First-principles data

Q: What does r²SCAN+rVV10 give for C5H8N6O (P-1)?
A: The average Bader volume of C is 6.5 Å³, the average Bader volume of H is 3.1 Å³, the average Bader volume of O is 19.4 Å³ and the average Bader volume of N is 15.3 Å³.

Task: estimate the DFT (r2SCAN) result for Ba3 Sn3 Zn1 (C2/m).
Answer: average Bader volume of Ba 31.3 Å³, average Bader volume of Zn 24.1 Å³ and average Bader volume of Sn 42.9 Å³

Task: estimate the r²SCAN+rVV10 result for Sr2EuI6 (C2/m).
Answer: average Bader volume of Sr 20.4 Å³, average Bader volume of Eu 22.4 Å³ and average Bader volume of I 55.5 Å³

Task: estimate the DFT (r2SCAN) result for Al4 Ru1 (Cm).
Answer: average Bader volume of Ru 34.1 Å³ and average Bader volume of Al 10.1 Å³